iridium monosilicide (IrSi) (Pnma), iridium vacancy migration, self-diffusion, b the shortest and c the longest axis, chemical-potential range limited by precipitation of the pure elements or by vacancies forming spontaneously, without other compounds as competing phases by PBEsol on r²SCAN geometries (remark: the same calculation in r2SCAN missed its lab check; an upper bound; diffusion in real samples may be far faster) → activation energy of diffusion with equilibrium vacancies, Ir-rich 4.81 eV, activation energy of diffusion with equilibrium vacancies, Si-rich 3.35 eV
purple plague (AuAl2) (Fm-3m), palladium diffusion via vacancies, substitutional on the Al site, paired with an Al vacancy, chemical potentials limited by the elemental phases or spontaneous vacancy formation, competing compounds neglected by RPBE on r²SCAN geometries (remark: the same calculation in r2SCAN missed its lab check; diffusion in real samples may be far faster) → activation energy of diffusion with equilibrium vacancies, Au-rich 1.49 eV, activation energy of diffusion with equilibrium vacancies, Al-rich 2.11 eV